At the r2SCAN, of the electrons alone, at long wavelengths level, AgAlI4 (Cmcm) shows a n$_{max}$ − n$_{min}$ of 0.075 and a refractive index n of 2.114. According to DFT-PBEsol, Mg$_2$PdAg (Fm$\bar{3}$m) (wavelength: 633, thickness: 10) has a plasma energy (minimum over polarisation directions) of 8.16 eV, a ratio of the second-largest to the largest principal plasma energy of 1, a reflectance R at λ = 633 nm of 82 %, a negative of the ratio of the real to the imaginary part of the permittivity at 633 nm of 2.68, a CIELAB lightness of 82 and a CIELAB a* of 16. According to r2SCAN with independent particles and HSE06's gap, where absorption reaches 1 per μm, SnClF (stannous chlorofluoride) (Pnma) (remark: by direct transitions alone, 0.38 eV above the indirect gap) has a photon energy at which the absorption coefficient reaches 1 μm⁻¹ of 4.73 eV. According to a calculation of effective masses (r2SCAN on HSE06+D3's structure, without spin-orbit coupling), SrCdSbBr (P$\bar{3}$m1) has a m$_h$* along the heaviest direction of 46.67 mₑ, a vertical energy spacing from the valence band edge to the next band below of 0.00 eV, a minimum interband spacing to the next-higher band over near-edge electron states of 0.90 eV and a minimum VB1–VB2 splitting over states near the VBM of 0.00 eV. According to DFT (r2SCAN), Ca4RuRh2H12 (I4/mmm) has a mean atomic volume of 10.0 Å³/atom. According to DFT (r2SCAN), K2CuVSe4 (Fddd) has a theoretical density of 3.78 g/cc, an energy above the lowest-energy combination of other phases of 16 meV per atom and an atomisation energy per atom of 3.59 eV/atom. At the DFT (r2SCAN) level, Li$_2$LaSiN$_3$ (C2/m) shows a theoretical density of 4.10 g/cc, an energy above the lowest-energy combination of other phases of 128 meV per atom and an atomisation energy per atom of 4.87 eV/atom. At the DFT-PBEsol level, K4Li3Be3(BF4)F12 (P1) shows an enthalpy of formation of -3.08 eV/atom.